First-principles data

PBEsol run on Si: silicon with 5 H added, structure 99ad14 finished: total energy change from the initial state = 0.05 eV